Al3PAs2 (P63mc), (10-10) surface, 6.9 Å film; vdW-DF-cx (remark: doubtful: it includes the strain energy of another functional's geometry); γ_surf: 0.9 J m-2
Mg1 Zn2 Zr1, (110) slab, approximately 12 Å thick, with Li on the outermost Mg sites; DFT (r2SCAN); average DOS within approximately ±0.2 eV of the Fermi level: 0.558 states/eV per atom
Cs4SSe (R-3m), neutral Cs vacancy (10-fold site), 24-atom cell, from the pure elements; SCAN (remark: doubtful: it includes the strain energy of another functional's geometry); energy of formation: 2.7 eV
As3 Ga4 Sb1 (Cm), substitutional Al on the Ga site (AlGa) (site 3 of 8), 1-in-24 replacement; HSE12s+SOC; theoretical gap between the highest occupied and lowest unoccupied levels: 0.178 eV
Pb5Cd2Se2Te5 (Cm); hybrid DFT (HSE06); theoretical largest gap near EF: 0.728 eV; theoretical gap between the highest occupied and lowest unoccupied levels: 0.728 eV
Al1 C2 Nb2 W1 (P3m1); TM; average DOS within approximately ±0.4 eV of the Fermi level: 0.424 states/eV per atom
Sc2Ti2CBi2 (I4/mmm), (001) surface, 14.9 Å film; DFT (r2SCAN); average DOS within approximately ±0.2 eV of the Fermi level: 0.694 states/eV per atom
Au1 Ir1 Ti1 (C2/m), (100)-oriented surface, 4.4 Å thick film; hybrid DFT (HSE06); theoretical energy gap: 0.0 eV
Fe2 Ni1 Pd1 (I4/mmm); hybrid DFT (HSE06); net magnetization: 1.8 Bohr magnetons per atom
MnAu3, (100) film, about 8 Å thick, with Pd for the outermost Au; DFT-PBEsol; net magnetization: 1.2 Bohr magnetons per atom
AuCu7Sn8 (P-3m1); DFT-PBEsol; average DOS within approximately ±0.4 eV of the Fermi level: 0.331 states/eV per atom
Cu5 Ni1 Pt2 (Pbam), neutral Ni-on-Cu antisite (NiCu) (site 3 of 3), 32-atom supercell, referenced to the pure elements; MACE-MPA-0 (machine-learned potential); energy of formation: 0.2 eV
Al8 Co1 Cu1 Ru6 (P4/mmm), neutral Co-on-Ru antisite (CoRu) (site 3 of 4), cell size N_atoms = 32; DFT-PBEsol; average DOS within approximately ±0.4 eV of the Fermi level: 0.574 states/eV per atom
Au1 Ir2 Te4 (Fd-3m), neutral Ir vacancy (VIr), 56-atom supercell, referenced to the pure elements; PET-OMAD-S (machine-learned potential); energy of formation: 1.5 eV
As2 N1 Ni2 Sr2 (C2/m), substitutional Ge on the As site (GeAs), 1-in-8 replacement; MACE-MPA-0 (machine-learned potential); substitution energy: 0.5 eV
V4W5 (C2/m), (010) surface, 8.6 Å film; optB88-vdW; work function φ: 5.0 eV